Formula & Space group & Theory & Result \\
\hline
cubic CdS(110)/GaAs(110) heterostructure & - & r²SCAN+rVV10 with HSE06 band edges & E$_{v}$(CdS) - E$_{v}$(GaAs) -1.43 eV; E$_{c}$(CdS) - E$_{c}$(GaAs) -0.623 eV \\
WC(10$\bar{1}$1) grown on Ta$_{2}$GaC(0001) & - & r²SCAN+rVV10 & work of interfacial separation 5.66 J/m^2; shortest nearest-neighbor distance across the interface 2.33 angstrom; contact potential difference Φ(WC) − Φ(Ta$_{2}$GaC) -0.839 eV \\
NaBr(110) grown on InGaZnO$_{4}$(11$\bar{2}$0) & - & r²SCAN+rVV10 & work of interfacial separation 0.663 J/m^2; shortest nearest-neighbor distance across the interface 2.19 angstrom; potential step due to the interface dipole -0.0886 eV \\
BiGaGe$_{6}$O$_{16}$ & Pmmn, #59 & DFT-r2SCAN & formation energy -1.7 eV atom⁻¹ \\